Simulation summary

crystal  symmetry  system  functional  remark  result
D022 TaPd3  -  point defect Mn_{Pd} (site 1 of 2), 1 in every 27 substituted  HSE06  doubtful  substitution energy 0.94 eV
Ca3Mg5C16 (calcium magnesium carbide)  Fmmm, no. 69  -  GGA-PBEsol  doubtful: the cell and its end members may not have kept one structure  energy of mixing from MgC2 and CaC2 in the P42/mnm structure 14.70 meV/atom